Simulation summary

At the r²SCAN level, BaSiN₂ (010) [Cmce, orthorhombic] (remark: on (010), with the saddle 0.07 eV below the gas) shows a kinetic barrier to dissociative adsorption of H₂ gas with the r2SCAN meta-GGA of 0 eV. According to r²SCAN, wurtzite GaAs (112̄0) [P6₃mc, hexagonal] (remark: on (11−20), next to As and Ga) has a kinetic barrier to dissociative adsorption of H₂ gas with the r2SCAN meta-GGA of 0.89 eV, a r2SCAN transition-state energy for H₂ dissociation of 0.89 eV and a r2SCAN energy of H₂ fragments coadsorbed on neighboring sites of 0.02 eV. At the r²SCAN level, Rh₄CuIn₅ (310) [P4/m, tetragonal] (remark: on (310), nearest to Rh) shows a kinetic barrier to dissociative adsorption of H₂ gas with the r2SCAN meta-GGA of 0.06 eV. According to r²SCAN, Na₃Mg₂SbO₆ (131) [C2/m, monoclinic] (remark: on (131), nearest to O) has a kinetic barrier to dissociative adsorption of H₂ gas with the r2SCAN meta-GGA of 0.28 eV, a r²SCAN barrier height ΔE‡ for dissociating adsorbed H₂ of 0.35 eV and a r2SCAN transition-state energy for H₂ dissociation of 0.28 eV. At the r²SCAN level, CsCl-type LiAu (110) (remark: on (110), next to Au and Li) shows a kinetic barrier to dissociative adsorption of H₂ gas with the r2SCAN meta-GGA of 0.41 eV and a r2SCAN transition-state energy for H₂ dissociation of 0.41 eV. At the r²SCAN level, ScGe (010) [Cmcm, orthorhombic] (remark: on (010), next to Sc) shows a kinetic barrier to dissociative adsorption of H₂ gas with the r2SCAN meta-GGA of 0.48 eV, a r²SCAN barrier height ΔE‡ for dissociating adsorbed H₂ of 0.70 eV, a r2SCAN transition-state energy for H₂ dissociation of 0.48 eV and a r2SCAN energy of H₂ fragments coadsorbed on neighboring sites of -0.17 eV. At the r²SCAN level, Sc₂Pt₂SnTe (112) [P4̄m2, tetragonal] (remark: on (112), with the saddle 0.21 eV below the gas) shows a kinetic barrier to dissociative adsorption of H₂ gas with the r2SCAN meta-GGA of 0 eV. According to r²SCAN, LiMgRhSi (111) [F4̄3m, cubic] (remark: on the Mg side of (111), nearest to Mg and Rh) has a kinetic barrier to dissociative adsorption of H₂ gas with the r2SCAN meta-GGA of 0.45 eV, a r2SCAN transition-state energy for H₂ dissociation of 0.45 eV and a r2SCAN energy of H₂ fragments coadsorbed on neighboring sites of 0.00 eV.